First-principles data

[PBE] Ba2AlNbO6 (barium aluminum niobate) (space group Fm-3m) (remark: doubtful): mean electron mass = 0.96 m_e
[LDA] RuTiSr2O6 (space group I4/m), (001)-plane biaxial strain: +1.6%: net moment = 0.2 μB/atom
[PBEsol] NdSmZn2 (space group Fm-3m): energy of formation = -0.3 eV/atom
[PBEsol] WSSe, two-dimensional crystal, in-plane ε_xx = ε_yy = -0.8%: mean distance to the nearest neighbour = 2.439 Å, height between the outermost atoms = 3.263 Å, shortest distance from S to its first shell of neighbours = 2.400 Å, longest distance from S to its first shell of neighbours = 2.400 Å
[HSE06] CrMoO6, sheet (remark: doubtful): ionization energy = 9.8 eV
[PBE0@PBE] Sn4S2SeTe (space group Pm), biaxially strained by +1% in the (100) plane, cell otherwise fixed: computed smallest direct gap = 1.815 eV
[AM05] PbCa3 (space group Pm-3m), -0.8% axial strain in the [001] direction (remark: doubtful): density of states within about 0.2 eV of the Fermi level = 0.290 states/eV per atom
[PBE] CsCl-type CoAl (remark: doubtful): mean Fermi velocity = 2.818 10⁵ m/s
[PET-OMAD-S (machine-learned potential)] Al2In2PSb3 (space group R3m): lowest optical phonon at the zone centre (negative if imaginary) = 28.86 cm⁻¹
[PBEsol] TiSnBa2O6 (space group Amm2), +1% axial strain in the [001] direction: lattice constant a = 8.012 Å, lattice constant b = 5.764 Å, lattice constant c = 5.850 Å, density = 6.603 g/cm³, mean distance to the nearest neighbour = 2.118 Å, shortest distance from Sn to its first shell of neighbours = 2.049 Å
[SCAN] In3NSb2 (space group Immm): density of states within about 0.2 eV of the Fermi level = 0.316 states/eV per atom
[r2SCAN] Nb2CSi (space group Pmmn): density of states within about 0.2 eV of the Fermi level = 0.544 states/eV per atom
[PET-OMAD-S+D3(BJ) (machine-learned potential)] ordered Sc0.75Al0.25N (space group P4/mmm), +2.4% axial strain in the [110] direction: volume = 10 Å³/atom
[rev-vdW-DF2] Ga4Tl4SSe7 (space group Pm), (001)-plane biaxial strain: +3%: volume = 28 Å³/atom
[PBE+D3(BJ)] MgSn5O6 (space group Cm): volume = 17 Å³/atom
[PBE+D3(BJ)] ordered GaSe0.5S0.5, two-dimensional crystal, in-plane ε_xx = ε_yy = +3%: energy relative to the unstrained cell = 15.27 meV/atom, mean in-plane stress, positive in tension = 2.586 N/m
[LDA] fluorite-type SnO2 (space group Fm-3m), on the lattice of ZrO2: mean distance to the nearest neighbour = 2.180 Å, mean distance from the Sn site to its 8 nearest neighbours = 2.180 Å
[r2SCAN+rVV10] MoTiS3Se (space group P3m1), -0.5% axial strain in the [11-20] direction (remark: doubtful: the average over energy may be far from the value at the Fermi level itself, and can even change the other way): density of states within about 0.2 eV of the Fermi level = 0.110 states/eV per atom
[r2SCAN] InNiCuF6 (space group P4_2nm): largest spin moment on one atom = 1.720 μB
[PBE] TaSiCSn (space group Pmm2): volume = 17 Å³/atom
[PBE+D3] ordered In0.5Ga0.5Se (space group P-6m2): energy of formation = -0.6 eV/atom
[PBE] Ti4C3N (space group Pm-3m) (remark: doubtful: it includes the strain energy of another functional's geometry): energy of formation = -1.1 eV/atom
[SevenNet-l3i5 (machine-learned potential)] HgSrF3 (space group R3c): energy of formation = -2.7 eV/atom
[PBE] ordered Mg0.5Cd0.5Se (space group P3m1): density = 4.315 g/cm³, mean distance to the nearest neighbour = 2.622 Å, lattice constant a = 4.321 Å, lattice constant c = 7.012 Å, mean distance from the Se site to its 4 nearest neighbours = 2.642 Å